DFT (r2SCAN) gives FePd3Al4 (Im-3m) a maximum local moment m_max of 2.13 Bohr magnetons, a μ0M of 0.18 T, an absolute spin polarisation at the Fermi level of 53 % and an energy advantage of parallel spin alignment over the best alternative arrangement of 65 meV per magnetic atom.
DFT (r2SCAN) gives InW3O9 (Cm) (without spin polarization) a calculated energy gap of 0.00 eV.